[PBEsol] Cs2BaSn2Te4 in C2/m, neutral Sn vacancy, 27-atom cell (remark: doubtful): total magnetic moment per cell = 0.498 μB, maximum spin magnetic moment on a single atom = 0.175 μB
[HSE06] tetragonal CaIrCoSi₂(100) in I4̄m2, 7.9 Å thick film: computed electronic band gap = 0.00 eV
[HSE06+D3(BJ)] 1T-platinum(IV) selenide: electronic density of states near the Fermi level (within about 0.4 eV) = 0.154 states/eV per atom
[LDA] tetragonal YTi₂Pd₉ in P4/mmm, neutral Y(Pd) (site 3 of 4), 24-atom cell, μi = μi(pure element) (remark: doubtful: it includes the strain energy of another functional's geometry): E_f = 1.30 eV
[PBEsol] scheelite-type scandium orthovanadate in I4₁/a: formation energy = -2.93 eV/atom
[LDA] rhombohedral SrPdGa₂ in R3̄m: electronic density of states near the Fermi level (within about 0.2 eV) = 0.765 states/eV per atom, mean Fermi speed = 4.779 10⁵ m/s
[HSE06] tetragonal Y₂Pd₂In(100) in P4/mbm, 3.8 Å thick film: electronic density of states near the Fermi level (within about 0.2 eV) = 0.634 states/eV per atom
[HSE06] tetragonal TiNbRu₂(110) in P4/mmm, 4.3 Å thick film (remark: doubtful): electronic density of states near the Fermi level (within about 0.2 eV) = 0.577 states/eV per atom
[HSEsol] tetragonal Au₅AgGa in P4/mmm, neutral v(Au) (12-fold site), periodic cell with 28 atoms: electronic density of states near the Fermi level (within about 0.4 eV) = 0.268 states/eV per atom
[HSE06] ZrTaIr2 in P4/mmm, (110) surface, 10.5 Å film: electronic density of states near the Fermi level (within about 0.2 eV) = 0.742 states/eV per atom
[PBEsol] ScAuZnAl, (110) film, about 9 Å thick: lattice parameter a = 4.542 Å, b-axis lattice constant = 6.423 Å, average nearest-neighbor distance ⟨dNN⟩ = 2.696 Å, thickness excluding van der Waals radii = 7.768 Å
[r2SCAN] cubic Sr₃GaO in Pm3̄m: Poisson's ratio (Hill) = 0.278, longitudinal wave velocity of the polycrystalline aggregate = 4.149 km s⁻¹, polycrystalline shear wave velocity = 2.301 km s⁻¹, Debye temperature ΘD from the average sound velocity = 255.0 K
[rVV10] monoclinic ordered GaTe₀.₁₂₅Se₀.₃₇₅S₀.₅ in Pm, neutral Ga(Se) (site 2 of 3), 32-atom cell, μi = μi(pure element): E_f = 2.59 eV
[r2SCAN] A15 Mo₃Pt in Pm3̄n, Al(Pt), 1/8 substitution: electronic density of states near the Fermi level (within about 0.4 eV) = 0.901 states/eV per atom
[r2SCAN] tetragonal FeRuAg₂O₈ in I4̄ (remark: doubtful): average distance d_avg from Ru to the 4 nearest atoms = 1.728 Å
[PBEsol] orthorhombic ordered LaP₀.₂₅As₀.₇₅ in Cmmm: volume = 28.0 Å³ per atom